Within rev-vdW-DF2, the dissociation of adsorbed SiHCl3 into adsorbed SiHCl2 and adsorbed Cl on the Si-terminated (110) surface of Mo3Si precovered with 8.9 Cl per nm² (periodic surface cell of 1.35 square nanometres) (remark: the saddle has no imaginary mode on a rigid slab; the surface itself rearranges; the layer rearranges into a higher form than its reference, and a lower one may exist; DFT didn't follow the whole path; the saddle is mainly another motion than the bond's breaking) is found to have a Cl-Si bond length in the transition state (breaking bond) of 3.21 angstrom, a transition-state net Bader charge of the adsorbate of -0.76 e and a change in forward activation energy on including zero-point energy of -0.04 eV. A complex of a Ga-on-As antisite and the H interstitial in As1 Ga1 (charge -1, Cs symmetry, local vibrational mode: the highest of 3, an asymmetric Ga-H-Ga stretch) was studied in DFT (r2SCAN) (remark: the cell may be too small; rough, as the stretch pulls hard on its neighbours), where its harmonic wavenumber equals 1896 1/cm, its harmonic wavenumber for a supercell of 64 lattice sites with single-k-point sampling equals 1859 1/cm and its harmonic frequency with the defect's H replaced by D equals 1345 1/cm. Within DFT (r2SCAN), Au at the bcc Mo Σ13 (431)[-111] symmetric tilt boundary (lowest-energy site, one solute atom per 1.01 nm²) is found to have a minimum Au-Mo distance from the solute of 2.57 angstrom, a Q_Bader(Au solute) of -1.30 e and an atomic volume of the Au solute (Voronoi) of 16.4 Å^3. Within PBEsol on r2SCAN geometries, the recoil ejection of TiCl4 from the surface of clean TiN(100) after replacing N with 3 Cl at 2.8 nm⁻² (collective kick of the TiCl4 unit (shared ligands in) along the surface normal, outward, 1 Ti–N and 4 Cl–Ti bonds to the surface, Ti at −0.48 Å relative to the highest atom, 0.71 nm² cell, 0 K) (remark: not checked against measurements) is found to have an energy required to fully detach neutral TiCl4 without re-optimisation of either fragment of 7.32 eV.